Compound  Space group  System  Method  Remark  Result
(100) O4TaW surface  Cmmm  3.5 Å film  DFT-PBE  -  surface energy per unit area 1.14 J m-2
MoN2Ti  P-6m2  C_N defect, under +0.8% of biaxial strain in the (0001) plane, 25% C  DFT (LDA)  -  mean density of states in a window of roughly ±0.4 eV centred on EF 0.458 states/eV per atom
Al3Ga4InSb8  R3m  -  DFT (LDA)  -  E_f -0.12 eV per atom
ReSiZr  P31m  Hf_Zr defect, 1 in 9  optB88-vdW  -  mean density of states in a window of roughly ±0.4 eV centred on EF 0.272 states/eV per atom
B4Mn4TiV3  Amm2  -  SevenNet-l3i5 (machine-learned potential)  -  bulk modulus B0 261 GPa
PtSe2Te2Ti  Pm  -  PBE+D3(BJ)  -  mean density of states in a window of roughly ±0.4 eV centred on EF 0.290 states/eV per atom
(010) MgSb2Si surface  Pna21  13.5 Å film  DFT (r2SCAN)  doubtful: it includes the strain energy of another functional's geometry  surface energy per unit area 0.47 J m-2
AlFe2Mn  Immm  Va_Al^{0} defect, under +0.75% of biaxial strain in the (100) plane ({110} on the underlying cubic axes), 32-atom cell, from the pure elements  DFT-PBEsol  -  formation energy 4.23 eV
(010) CGeSi2 surface  Cm  5.1 Å film  DFT-PBEsol  -  mean density of states in a window of roughly ±0.2 eV centred on EF 0.399 states/eV per atom
Cd2SeTe  R3m  (11-20) surface, 4.5 Å film  DFT-PBE  -  electron affinity 3.54 eV
HfMoN2  P3m1  -  DFT-PBE  -  mean density of states in a window of roughly ±0.4 eV centred on EF 0.537 states/eV per atom
(010) ordered Sn0.125Si0.875 surface  Cmm2  4.8 Å film, hydrogen-capped  DFT-PBEsol  -  electron affinity 4.07 eV